Simulation summary

At the r2SCAN level, MgNb2Ni3 in P4/mmm (in the unit cell of MgNb2Ir3) (remark: without LO-TO splitting) shows a highest phonon wavenumber at q = 0 (without LO–TO splitting) of 199 1/cm. According to r²SCAN0, Al7InO12 in Pm has a calculated minimum direct energy gap of 5.837 eV. According to PBEsol+D3(BJ), Al4PAsSb2 in I-42m has a calculated bandgap of 0.6 eV. According to r2SCAN, CaZrN2 in R-3m has an atomic volume of 13 Å3/atom. According to WC, TiIrCuGa in F-43m has an atomic volume of 14 Å3/atom. According to AK13, PbZnSSe in P63mc has a ⟨ε∞⟩ of 5.709 and a zero-frequency electronic refractive index (directional average) of 2.389. At the LDA (VWN) level, CaAg5Mg in I-4m2 shows a near-Fermi-level density of states (DOS, window half-width ≈ 0.2 eV) of 0.395 states/eV per atom. At the PBEsol level, columbite-type tin dioxide (+3.6% [010]/[100] shear strain) shows a lowest zone-center optical phonon frequency (negative if imaginary) of 134.4 1/cm.